DFT results

180° domain wall on (010) in polar orthorhombic (Pca21) HfO2, locally Pbca wall with reversed tetragonal distortion and in-register polar layers, strained 0% along a and -3% along b by DFT (r2SCAN) (remark: not checked against measurements) -> barrier for the whole wall to move one step (with oxygen staying in its cation tetrahedron) 632.8 mJ/m², change in polarization across the wall (with oxygen staying in its cation tetrahedron) 114.9 μC/cm²